## Ba6In2O (space group P21/c)
r²SCAN results
electronic density of states near the Fermi level (within about 0.4 eV): 0.936 states/eV per atom

## SrZnGa (space group #194)
HSE results
electronic density of states near the Fermi level (within about 0.4 eV): 0.490 states/eV per atom

## Heusler HfNi$_2$Al, neutral Al-on-Ni antisite (Al$_\text{Ni}$), 32-atom host supercell
GGA-PBEsol results
electronic density of states near the Fermi level (within about 0.4 eV): 0.625 states/eV per atom

## Al4Zr2C5 (space group C2/m), Mo substituting for Zr, 1 in 6
r²SCAN results
electronic density of states near the Fermi level (within about 0.4 eV): 0.185 states/eV per atom

## MnGaAl (space group Amm2), Fe substituting for Mn, 1 in 12
HSE results
electronic density of states near the Fermi level (within about 0.4 eV): 0.340 states/eV per atom
spin polarization near E$_F$: -13.63 %
total spin magnetic moment of the cell: 38.53 Bohr magnetons
max. atomic spin moment m$_s$: 3.796 Bohr magnetons

## Ba$_3$Sr$_2$Ca (space group #65), neutral interstitial Sr (Sr$_\text{i}$), 24-atom host supercell
rMS-RPBEl results
electronic density of states near the Fermi level (within about 0.4 eV): 1.488 states/eV per atom

## AgCr4MnSe8 (space group I-4m2), Cl substituting for Se (next to 3 Cr and 1 Mn), 1 in 16
r2SCAN+rVV10 results
electronic density of states near the Fermi level (within about 0.4 eV): 0.195 states/eV per atom
spin polarization near E$_F$: 74.55 %
total spin magnetic moment of the cell: 33 Bohr magnetons
max. atomic spin moment m$_s$: 4.402 Bohr magnetons

## Ir$_2$CuZn$_5$ (space group #139)
vdW-DF-C09 results
remark: doubtful
electronic density of states near the Fermi level (within about 0.4 eV): 0.340 states/eV per atom

## Ti$_2$GaN MAX phase, Ru-for-Ga substitution (Ru$_\text{Ga}$), substitution level 1/8
MS0 results
electronic density of states near the Fermi level (within about 0.4 eV): 0.401 states/eV per atom

## MgRh$_6$Si$_4$ (space group #187), neutral Rh monovacancy (V$_\text{Rh}$) (5-fold site), 33-atom host supercell
v2-sregTM results
electronic density of states near the Fermi level (within about 0.4 eV): 0.373 states/eV per atom

## BaLaPd$_2$Ga$_2$ (space group #164)
GGA-PBEsol results
electronic density of states near the Fermi level (within about 0.4 eV): 0.778 states/eV per atom

## Ti$_2$Mo$_3$Si$_4$ (space group #14)
MS1 results
electronic density of states near the Fermi level (within about 0.4 eV): 0.644 states/eV per atom